CaF2 (calcium fluoride) [Fm-3m, #225], Na in an interstitial position (Na_i); HSE (remark: a lower state may be missing; the carriers may be the host's own; the host's gap may be too narrow; this method missed its lab check); (1+/0) defect level above the top of the valence band 9.01 eV; (1+/0) defect level below the bottom of the conduction band 0.43 eV
C2H2 adsorbed on α-cristobalite SiO2(101) with a mixed termination of 2.4 trimethylsiloxy and 2.4 OH nm⁻², coverage 0.61 per nm², reacted: C3H5 (with CH3 from the surface, on Si); ωB97M-V//r2SCAN+rVV10 (remark: not checked against measurements; one of several forms of this termination; other products may be lower); reactive chemisorption energy, gas-phase reference (negative = exothermic) -1.90 eV
amorphous InGaZnO4 (cooled at 3 K/ps), O atom (bonded to 1 In, 1 Ga and 1 Zn; to 2 In and 1 Ga without the defect; 2.01 Å from the defect) at an O vacancy holding one H (charge +1; as H on metal; the missing O was bonded to 2 In and 1 Zn; nearest metals Zn at 2.1 Å, In at 2.1 Å, In at 2.1 Å, Ga at 3.0 Å and Zn at 3.5 Å); r²SCAN (remark: not checked against measurements; a learned potential made the glass; without the cell's charged background, about 0.2 eV higher per unit of positive charge; with the core hole its sign may differ); O 1s BE shift (initial state only) vs. mean O BE of the defect-free film 0.21 eV; initial-state ΔBE(O 1s) vs. the same atom without the defect 0.33 eV
hydrogenated amorphous silicon, with 10% H (modelled as H12Si108), one NH3 molecule, at one cell's lowest site, centred 2.37 Å from the nearest atom of the undisturbed glass, closest contact N to Si 2.13 Å; rev-vdW-DF2 on r2SCAN+rVV10 geometries (remark: not checked against measurements; a learned potential made the glass); ΔE_sol (free gas → dissolved state, negative if exothermic) -0.14 eV
PSG with a cation fraction P/(P + Si) of 1/9 (model Si32P4O74), one Kr atom, at one cell's lowest site, centred 2.78 Å from the nearest atom of the undisturbed glass, closest contact Kr to O 2.93 Å, at rest; r2SCAN+rVV10 (remark: the glass is a bond-switching model); highest harmonic frequency of the guest (host atoms fixed) 110 cm-1; ω_harm of the guest (2nd highest mode, fixed host) 80 cm-1; 3rd highest harmonic frequency from the guest-only partial Hessian 40 cm-1
Ti(OiPr)4 adsorbed on TiN(111), with a full layer of O in the places of the next N, coverage 0.68 per nm², intact; r2SCAN+rVV10 (remark: not checked against measurements; an idealized termination; a bond of the surface opens); binding energy to the surface (negative if bound) -2.09 eV
single C atom adsorbed on the fcc Ir(111) surface in each periodic cell, 102 Å² surface cell; LAK + Boltzmann transport (remark: the same calculation in r2SCAN missed its lab check); complement of the specularity parameter, 1 - p (0 for specular scattering) 0.689; Δρ·d per surface, thick-film limit 4.08 μΩ cm nm; diffuse surface scattering cross section per defect 21.6 Å²; Δ(ρt)/nd with nd in nm⁻² (clean surface as reference) 1.28 μΩ cm nm
Co at the hcp Ru Σ7(0001) twist boundary, substituting for Ru, 0.75 solute atoms per nm²; PBEsol + Landauer transport (remark: the same calculation in r2SCAN missed its lab check on pure metals' clean boundaries; what a magnetic solute adds depends strongly on the functional; may not be converged); specific resistance of the spin-up channel 1.24 fΩ m²; RA_↓ 1.24 fΩ m²